Calculated properties

LaCuOSe (lanthanum copper oxyselenide) (P4/nmm), uniaxially strained by +1% along [100]
functional: MACE-MPA-0+D3(BJ) (machine-learned potential)
energy relative to the unstrained cell: 0.645 meV/atom
uniaxial stress, positive in tension: 1.149 GPa